1. SrMnO<sub>3</sub>(2 1 1) (space group #221): r²SCAN+U surface energy 1.39 J m-2
2. Ba2NiTeO6 (space group P-3m1), (10-11) surface: r²SCAN+U (remark: may be polar) surface energy 1.01 J m-2
3. Ra<sub>2</sub>BiO<sub>4</sub>(1 1 0) (space group #139): DFT (r2SCAN) surface energy 0.49 J m-2
4. BaAg<sub>2</sub>GeTe<sub>4</sub>(0 0 1) (space group #23): r²SCAN+rVV10 surface energy 0.40 J m-2